Calculated properties

SnO$_{2}$ (110) (P4$_{2}$/mnm) grown on GaN (10$\bar{1}$0) (P6$_{3}$mc) was studied in r2SCAN+rVV10 with HSE06 band edges, where its valence band step from GaN to SnO$_{2}$ equals -1.57 eV and its conduction band step from GaN to SnO$_{2}$ equals -1.92 eV.

the Ti$_{3}$C$_{2}$Cl$_{2}$/ML MoSi$_{2}$N$_{4}$ contact was studied in r2SCAN+rVV10 with HSE06 band edges (remark: this method failed a lab check: a barrier's change between two contacts, against spectra), where its n-type Schottky barrier height equals 1.24 eV and its p-type Schottky barrier height equals 1.14 eV.

MgO$_{2}$H$_{2}$ (0001) (P$\bar{3}$m1) on B$_{6}$P (0001) (R$\bar{3}$m), fit 2 was studied in r2SCAN+rVV10, where its work per unit area to separate the interface into two free surfaces equals 0.278 J/m^2, its minimum interfacial distance equals 2.31 angstrom and its interface dipole equals -0.649 eV.

Within r2SCAN+rVV10, GeS/MoSi$_{2}$N$_{4}$ bilayer is found to have an E$_{b}$ of 19.2 meV Å⁻², an interlayer spacing of 3.35 angstrom and an interface dipole of 0.141 eV.

Within r2SCAN+rVV10 with HSE06 band edges, HfTe$_{2}$ (0001) (P$\bar{3}$m1)/HfSiO$_{4}$ (100) (I4$_{1}$/amd) (remark: this method failed a lab check: a barrier's change between two metals on one substrate) is found to have an n-type Schottky barrier height of 2.98 eV and a p-type Schottky barrier height of 4.31 eV.

Fm-3m Au(100) on I4/mmm CaO2(001) was studied in r2SCAN+rVV10 (remark: this method failed a lab check: work of separation), where its work per unit area to separate the interface into two free surfaces equals 0.632 J/m^2.

Bi2Se3 on HfSSe was studied in HSE06 with r2SCAN's spin-orbit shift, where its theoretical E$_{g}$(HfSSe) equals 1.41 eV and its theoretical E$_{g}$(Bi$_{2}$Se$_{3}$) equals 0.915 eV.

Within r2SCAN+rVV10, Sr$_{2}$PdO$_{3}$ (001) (Immm) on GaAs (110) (F$\bar{4}$3m), fit 3 is found to have a work per unit area to separate the interface into two free surfaces of 0.407 J/m^2, a minimum interfacial distance of 3.16 angstrom and an interface dipole of -0.973 eV.

KHoS$_{2}$ (0001) (R$\bar{3}$m) on InPO$_{4}$ (010) (Cmcm) was studied in r2SCAN+rVV10, where its work per unit area to separate the interface into two free surfaces equals 0.484 J/m^2, its minimum interfacial distance equals 2.64 angstrom and its interface dipole equals -3.72 eV.

Pb$_{2}$OClF (001) (Cmme) on PbS (100) (Fm$\bar{3}$m), fit 2 was studied in r2SCAN+rVV10, where its work per unit area to separate the interface into two free surfaces equals 0.394 J/m^2, its minimum interfacial distance equals 2.47 angstrom and its interface dipole equals 0.341 eV.

Within r2SCAN+rVV10, HfRu (111) (Pm$\bar{3}$m) on VS$_{4}$ (11$\bar{1}$) (C2/c) (remark: this method failed a lab check: work of separation) is found to have a work per unit area to separate the interface into two free surfaces of 3.75 J/m^2.

Sn4GeTe4Se in R3m was studied in derived from HSE06 and from an estimate of the branch point (r2SCAN+rVV10), where its shifted branch-point energy relative to the conduction band minimum equals -0.856 eV.

Within r2SCAN+rVV10, W (100) (Pm$\bar{3}$n) on B (01$\bar{1}$2) (R$\bar{3}$m) (remark: this method failed a lab check: work of separation) is found to have a work per unit area to separate the interface into two free surfaces of 5.18 J/m^2.

R-3m LiCoO2(10-14) on Fd-3m MgAl2O4(100) was studied in r2SCAN+rVV10 with HSE06 band edges, where its valence band step from MgAl$_{2}$O$_{4}$ to LiCoO$_{2}$ equals 2.01 eV and its conduction band step from MgAl$_{2}$O$_{4}$ to LiCoO$_{2}$ equals -1.01 eV.

P-3m1 Ta2C(01-11) on R-3m LaCuO2(01-12) was studied in r2SCAN+rVV10 with HSE06 band edges (remark: this method failed a lab check: a barrier's change between two metals on one substrate), where its n-type Schottky barrier height equals 1.68 eV and its p-type Schottky barrier height equals 2.13 eV.

Within r2SCAN with hybrid band edges, the GaN–Al$_{0.9}$Sn$_{0.1}$O$_{1.55}$ interface (remark: a learned potential made the glass) is found to have a valence band step from Al$_{0.9}$Sn$_{0.1}$O$_{1.55}$ to GaN of 1.62 eV.